First-principles data

[optB88-vdW] CuS2Y (space group P-421m): directionally averaged hole effective mass (harmonic mean) = 0.984 m_e
[vdW-DF2] Ba2PbV6O18 (space group C222) (remark: doubtful): directionally averaged hole effective mass (harmonic mean) = 3.637 m_e